PBEsol run on ZrAuZn2 (#216), Al_Zn (next to 4 Au and 4 Zn), 1 of 16 replaced finished: substitutional energy = -0.07 eV
PBEsol run on Ba5Bi2OSe (#123), Br_Se, 1 of 4 replaced (remark: doubtful) finished: substitutional energy = -0.03 eV
PBEsol run on Ti5Rh (#123), Mn_Ti (next to 1 Rh and 12 Ti), 1 of 20 replaced finished: substitutional energy = -0.50 eV
PET-OMat-S (machine-learned potential) run on Fe7Ni (#123), Cu_Ni, 1 of 4 replaced finished: substitutional energy = 0.46 eV
HSE06 run on BaAs2 (#7), Sb_As (site 4 of 6), 1 of 24 replaced finished: substitutional energy = 0.22 eV
r2SCAN run on huntite-type TbAl3B4O12, Cl_O (site 1 of 3), 1 of 24 replaced finished: substitutional energy = 6.94 eV
revTPSS run on A15 Nb3Ge (#223), Pt_Ge, 1 of 8 replaced (remark: doubtful: it includes the strain energy of another functional's geometry) finished: substitutional energy = -0.18 eV
SevenNet-l3i5 (machine-learned potential) run on AgCu6In (#187), Pd_Cu (site 1 of 2), 1 of 18 replaced finished: substitutional energy = -0.64 eV
r2SCAN+rVV10 run on Na2TeO3 (#14), N_O (site 3 of 3), 1 of 24 replaced finished: substitutional energy = 5.05 eV
BEEF-vdW run on FrKCl2 (#166), Na_K, 1 of 7 replaced (remark: doubtful: it includes the strain energy of another functional's geometry) finished: substitutional energy = 0.64 eV
MACE-MPA-0 (machine-learned potential) run on θ-TaN, Ni_Ta, 1 of 18 replaced finished: substitutional energy = 2.70 eV
r2SCAN run on Ba3W2O9 (#167), Sb_W, 1 of 4 replaced finished: substitutional energy = 6.13 eV